Computed values

Q: What does HSE06 give for an O vacancy near the interface of amorphous HfO2 on amorphous InGaZnO4 (2.4 Å into the amorphous InGaZnO4 from interface 1, total charge +1, reaction: H in the O vacancy → the vacancy + H on a nearby anion) (remark: one path at one site in one model; the products have a lower arrangement; not checked against measurements)?
A: The reverse barrier is 0.54 eV and the reaction energy (final less initial state) is 0.67 eV.

Task: estimate the r2SCAN result for host-network oxygen near the interface of a-InGaZnO4 covered by a-SiO2 (3.3 Å into the amorphous InGaZnO4 from interface 1, total charge +1, reaction: O-H → H on another O, sought towards the channel's middle) (remark: one path at one site in one model; the products have a lower arrangement; not checked against measurements).
Answer: reverse barrier 0.40 eV and reaction energy (final less initial state) 0.02 eV

Q: What does HSE06-D3(BJ)//r2SCAN+rVV10 give for the etch step (*O)3SiH + HF(g) + NH3(g) → (*O)2SiHF + *OH + NH3(g) (HF breaking the Si-O back bond, with NH3 as the proton's relay) on α-cristobalite SiO2(101) with 4.9 Si-H per nm² (1.63 nm² cell) (remark: r2SCAN+rVV10 missed its lab check on barriers; a higher saddle may lie on the way; the saddle covers only a later part of the step; the saddle covers only part of the step)?
A: The reverse barrier (from the adsorbed products) is 0.13 eV.

Q: What does rev-vdW-DF2//r2SCAN+rVV10 give for the etch step *OH + *OH → *O + H2O(g) (H2O forming from OH and a neighbouring OH; once the site has reacted with 2 HF) on clean MgO(100) surface (1.41 nm² cell) (remark: not checked against measurements; a higher saddle may lie on the way; the initial surface may have a lower form; the saddle covers only a later part of the step; the saddle covers only part of the step)?
A: The reverse barrier (from the adsorbed products) is 0.67 eV.

Q: What does HISS give for Al2O3/Al0.25Ga0.75N(0001) interface with a nearby oxygen vacancy (0.8 Å into the amorphous Al2O3 from interface 1, the Ga face, (0001), of Al0.25Ga0.75N against Al2O3, total charge 0, reaction: the O vacancy + H2 → 2 H on its cations) (remark: one path at one site in one model; an end point may not be fully relaxed; more than one step, with one saddle converged; the path dips below its end; the products have a lower arrangement; not checked against measurements)?
A: The reverse barrier is 1.18 eV.

Q: What does rev-vdW-DF2//r2SCAN+rVV10 give for the etch step (*Si)SiF3 + HF(g) + HF(g) → *SiH + HF(g) + SiF4(g) (HF breaking the last Si-Si back bond, with a second HF as the proton's relay; once the site has reacted with 2 HF) on Si(110):H (1 H per top Si) (1.25 nm² cell) (remark: r2SCAN+rVV10 missed its lab check on barriers; may include the relief of strain in an etched pit)?
A: The reverse barrier (from an intermediate) is 4.12 eV.

Q: What does r2SCAN+rVV10 give for the reaction SiCl4 → SiCl3* + Cl* (dissociative adsorption) on clean Mo(110) (1.12 nm² cell) (remark: this method missed its lab check on barriers; other bonds change too)?
A: The reverse barrier is 5.34 eV.

Q: What does RPBE//r2SCAN+rVV10 give for the ligand transfer O* + SOCl2 → O-SOCl* + Cl*, which hands Cl to a top W atom (originally bonded to 5 O) on uncovered monoclinic WO3 (001) (1.08 nm² cell) (remark: not checked against measurements; other bonds change too)?
A: The reverse barrier is 0.15 eV.

Task: estimate the r2SCAN result for a dangling bond on a Si atom back-bonded to three Si, near the interface between SiO2 and Si-strained Si0.75Ge0.25(001) (0.8 Å into the Si0.75Ge0.25 from interface 2, total charge -1, reaction: Si-H + H in a bond of the channel → bare Si + H2) (remark: one path at one site in one model; the bonds that change differ from those named; the products have a lower arrangement; the same calculation in HSE06 missed its lab check).
Answer: reverse barrier 0.43 eV

Q: What does ωB97M-V//r2SCAN+rVV10 give for the reaction NH3(g) → NH2* + H* (dissociative adsorption; NH2 goes to the Ga atom and H to the N atom) at two bonded surface atoms (bare Ga and bare N) on clean GaN(10-10) (1.32 nm² cell) (remark: r2SCAN+rVV10 missed its lab check on barriers; a state may be no true minimum)?
A: The reverse barrier is 1.33 eV.

Task: estimate the HISS result for dangling bond on a germanium atom with two Ge and one O nearest neighbors, in the vicinity of the SiO2/Ge(001) interface (0.6 Å into the Ge from interface 1, total charge 0, reaction: Ge• + H2O → Ge-OH + H) (remark: one path at one site in one model; the bonds that change differ from those named; the released atom ends up bonded, not free; an end point may not be fully relaxed; not checked against measurements).
Answer: reverse barrier 0.40 eV

Task: estimate the r2SCAN result for O vacancy in the vicinity of the a-Al2O3/a-HfO2 interface (0.9 Å into the amorphous Al2O3 from interface 1, total charge +2, reaction: H in the O vacancy + H on a nearby anion → the vacancy + H2) (remark: one path at one site in one model; not checked against measurements).
Answer: reverse barrier 2.11 eV

Q: What does HSE06 give for silicon dangling bond with two N neighbors and one O neighbor, near the interface between Si(001) and Si4O5N2 (4.1 Å into the amorphous Si4O5N2 from interface 1, total charge 0, reaction: Si-Cl + H2O → Si-OH + HCl) (remark: one path at one site in one model; an end point may not be fully relaxed; not checked against measurements)?
A: The reverse barrier is 0.77 eV.

Q: What does r2SCAN give for O vacancy in the vicinity of the a-SiO2/a-HfO2 interface (2.0 Å into the amorphous HfO2 from interface 1, total charge +1, reaction: H in the O vacancy → the vacancy + H on a nearby anion) (remark: one path at one site in one model; the products have a lower arrangement; not checked against measurements)?
A: The reverse barrier is 0.30 eV and the reaction energy (final less initial state) is 2.59 eV.

Q: What does HSE06 give for a Si dangling bond back-bonded to three Si atoms near the Al2O3/Si(001) interface (0.9 Å into the Si from interface 1, the upper (001) face of Si against Al2O3, total charge 0, reaction: Si• + H2O → Si-OH + H) (remark: one path at one site in one model; the bonds that change differ from those named; the released atom ends up bonded, not free; not checked against measurements)?
A: The reverse barrier is 1.81 eV.

Task: estimate the r2SCAN+rVV10 result for a •Si≡O_3 centre near the Si(001)/SiO2 interface (model 2) (2.6 Å into the amorphous SiO2 from interface 1, total charge 0, reaction: Si-H + H2O → Si-OH + H2) (remark: one path at one site in one model; the products have a lower arrangement; not checked against measurements).
Answer: reverse barrier 2.58 eV and reaction energy (final less initial state) -0.79 eV

Task: estimate the r2SCAN+rVV10 result for a Si DB with three C nearest neighbours near the interface of SiO2/4H-SiC, polar faces (0.8 Å into the 4H-SiC from interface 1, the Si face, (0001), of 4H-SiC against SiO2, total charge 0, reaction: Si• + HCl → Si-Cl + H) (remark: one path at one site in one model; the released atom ends up bonded, not free; not checked against measurements).
Answer: reverse barrier 2.41 eV

Q: What does r2SCAN+rVV10 give for an N dangling bond (backed by three Ga) near the interface of Si3N4 on GaN(1-100) (1.0 Å into the GaN from interface 2, total charge 0, reaction: N• + H2 → N-H + H) (remark: one path at one site in one model; a doubtful saddle; no saddle lies above both ends; more than one step, with one saddle converged; not checked against measurements)?
A: The reverse barrier is 1.02 eV.

Task: estimate the r2SCAN result for host-network oxygen near the interface of a-InGa3Zn2O8 covered by a-Al2O3 (2.8 Å into the amorphous InGa3Zn2O8 from interface 2, total charge +1, reaction: O-H → H on another O, sought towards the channel's middle) (remark: one path at one site in one model; the products have a lower arrangement; not checked against measurements).
Answer: reverse barrier 0.18 eV and reaction energy (final less initial state) 0.19 eV

Q: What does HISS give for a Si dangling bond (backed by three Si) near the interface of HfO2/SiO2 on Si(001) (0.6 Å into the Si from interface 4, the lower (001) face of Si against SiO2, total charge 0, reaction: Si• + H2 → Si-H + H) (remark: one path at one site in one model; the released atom ends up bonded, not free; an end point may not be fully relaxed; more than one step, with one saddle converged; the path dips below its end; the same calculation in HSE06 missed its lab check)?
A: The reverse barrier is 0.68 eV.

Task: estimate the r2SCAN result for a Ga dangling bond (backed by two As and one O) near the interface of Al2O3 on cation-terminated In0.5Ga0.5As(001) (0.5 Å into the In0.5Ga0.5As from interface 2, the lower cation-terminated (001) face of In0.5Ga0.5As against Al2O3, total charge 0, reaction: Ga• + HCl → Ga-Cl + H) (remark: one path at one site in one model; the dangling bond's spin starts on another atom; the released atom ends up bonded, not free; the products have a lower arrangement; not checked against measurements).
Answer: reverse barrier 1.16 eV and reaction energy (final less initial state) -1.10 eV

Task: estimate the RPBE result for a near-interface Ga dangling bond with three N back-bonds at SiO2 on both polar faces of Al0.25Ga0.75N (0.6 Å into the Al0.25Ga0.75N from interface 1, the metal face, (0001), of Al0.25Ga0.75N against SiO2, total charge 0, reaction: Ga• + HF → Ga-F + H) (remark: one path at one site in one model; the released atom ends up bonded, not free; an end point may not be fully relaxed; a doubtful saddle; no saddle lies above both ends; more than one step, with one saddle converged; the path dips below its end; not checked against measurements).
Answer: reverse barrier 0.88 eV

Task: estimate the RPBE//r2SCAN+rVV10 result for the reaction O-H* + ZrCp(NMe2)3 → O-Zr(C5H5)(NMe2)2* + HNMe2 (first ligand exchange) on a-HfO2 with 6.7 OH/nm² (1.19 nm² cell) (remark: r2SCAN+rVV10 missed its lab check on barriers; a barrierless path may exist; one patch of a glass that a learned potential made; other bonds change too).
Answer: reverse barrier (from the adsorbed products) 0.78 eV and overall barrier (largest rise from any state to a later one, desorption included) 0.93 eV

Task: estimate the ωB97M-V//r2SCAN+rVV10 result for the etch step HBr(g) → Br (on 1 Ti) + H (on 1 O) (HBr splitting its H-Br bond, starting over Ti and O) on fluorinated anatase TiO2(001), with 4.7 terminal F per nm² (1.28 nm² cell) (remark: not checked against measurements; a higher saddle may lie on the way; the saddle covers only a later part of the step; the saddle covers only part of the step).
Answer: reverse barrier 0.80 eV